First-principles data

With SevenNet-0 (machine-learned potential), we obtain for HIOSr [P63mc, #186] (remark: without LO-TO splitting) an ω_max(Γ) of 3627 cm-1. Calculations on ordered Ga0.75Al0.25P0.25As0.75 [P3m1, #156] with PET-OMat-S (machine-learned potential) yield a bulk modulus B of 65 GPa. With WC, we obtain for ordered SrCaSi0.5Ge0.5 [Imma, #74] (biaxial ε∥ = +3%, (001) plane) a mh* (harmonic average over directions) of 0.474 m_0. With GGA-PBEsol, we obtain for AgFRaS [P4/nmm, #129] (uniaxial strain ε = -1.5% along [001]) a mh* (harmonic average over directions) of 0.659 m_0, a strain energy per atom of 0.721 meV per atom and a uniaxial stress (+ tensile, − compressive) of -0.626 GPa. Calculations on MgCd2Zn4Te7 [R3m] with GGA-PBEsol yield a mh* (harmonic average over directions) of 0.232 m_0. With r2SCAN meta-GGA, we obtain for BiFe5Se4 [Immm, #71] (remark: not the ground state) a volume of 19 A^3/atom. Calculations on Ag3CdIn4La4Mg4 [P-43m, #215] with r2SCAN meta-GGA yield a density of 6.371 g/cm3, an average distance from each atom to its closest neighbor of 3.184 Å, a lattice constant a of 7.390 Å and an avg. NN distance at the Ag site (8 neighbors) of 3.192 Å. Calculations on BGaP2 [P3m1, #156] (biaxial ε∥ = +1.6%, (11-20) plane) with GGA-PBEsol yield a volume of 16 A^3/atom.